Computed values

Q: What does ωB97M-V/SMD//B3LYP-D4 with no outer waters give for Cd(C3H2O4)2(H2O)3²⁻ (aq) (octahedral, singlet, ligand bound by 3 carboxyl O; ligand, in any protonation state: malonate)?
A: The IAO net charge q(Cd) is 1.57 e, the mean intrinsic atomic orbital charge per malonate ligand is -1.77 e, the mean IAO partial charge on the H₂O ligands is -0.01 e and the max q_IAO(H) is 0.425 e.